Task: estimate the r2SCAN on HSE06 geometries result for a defect pair of a lanthanum-for-hafnium substitution and a hydrogen interstitial defect (La_Hf–H_i) in monoclinic HfO2 (#14) (charge +1, spin 1/2, about C1 symmetry, nucleus: O with 2 Hf at 2.05 to 2.10 Å, 1 O at 2.09 Å and 1 La at 2.34 Å, with the most spin).
Answer: quadrupole coupling eQVzz/h of ¹⁷O -7.26 MHz and net spin on the atom (in its Voronoi cell) 0.456 electrons

Q: What does r2SCAN on HSE06 geometries give for Cu on Al's site in α-Al2O3 (R-3c) (charge -1, spin 1/2, about C1 symmetry, nucleus: O with 3 Al at 1.80 to 1.92 Å and 1 Cu at 2.16 Å, 2.16 Å from the atom with the most spin)?
A: The quadrupole coupling eQVzz/h of ¹⁷O is 2.40 MHz and the net spin on the atom (in its Voronoi cell) is 0.020 electrons.

Task: estimate the r2SCAN on HSE06 geometries result for a vacant titanium site (VTi) in anatase TiO2 (charge -1, spin 1/2, about Cs symmetry, nucleus: O with 2 Ti at 1.79 to 1.82 Å, 2.62 Å from the atom with the most spin, mean of 2 alike) (remark: this charge is never the stable one; the state is in doubt).
Answer: quadrupole coupling eQVzz/h of ¹⁷O -0.92 MHz and net spin on the atom (in its Voronoi cell) 0.010 electrons

Q: What does r2SCAN on HSE06 geometries give for a vacant zinc site (VZn) in InGaZnO4 (#10) (Ga and Zn ordered in rows, charge -1, spin 1/2, about Cs symmetry, nucleus: O with 1 Zn at 2.02 Å and 3 In at 2.15 to 2.19 Å, 2.71 Å from the atom with the most spin) (remark: this charge is never the stable one; the sign means little, as η is near 1)?
A: The quadrupole coupling eQVzz/h of ¹⁷O is 0.88 MHz.

Task: estimate the r2SCAN on HSE06 geometries result for a silver-for-silicon substitution (AgSi) in quartz (SiO2) (#154) (charge -2, spin 1/2, about C2 symmetry, nucleus: O with 2 Si at 1.59 to 1.64 Å, 4.67 Å from the atom with the most spin, mean of 2 alike).
Answer: quadrupole coupling eQVzz/h of ¹⁷O -5.02 MHz and net spin on the atom (in its Voronoi cell) 0.004 electrons

Q: What does r2SCAN on HSE06 geometries give for a titanium-for-zirconium substitution (TiZr) in baddeleyite (ZrO2) (charge +2, spin 1, about C1 symmetry, nucleus: O with 1 Ti at 2.17 Å, 2 Zr at 2.19 to 2.20 Å and 3 O at 2.38 to 2.48 Å, 2.47 Å from the atom with the most spin) (remark: a lower, rearranged state exists)?
A: The quadrupole coupling eQVzz/h of ¹⁷O is -10.9 MHz and the net spin on the atom (in its Voronoi cell) is 0.663 electrons.

Task: estimate the r2SCAN on HSE06 geometries result for a vacancy of In next to a vacancy of O in bixbyite In2O3 (Ia-3) (charge 0, spin 1/2, on the In site with 6 O at a mean 2.19 Å, about C1 symmetry, nucleus: O with 3 In at 2.11 to 2.13 Å, 2.99 Å from the atom with the most spin) (remark: this charge is never the stable one).
Answer: quadrupole coupling eQVzz/h of ¹⁷O 3.12 MHz and net spin on the atom (in its Voronoi cell) 0.050 electrons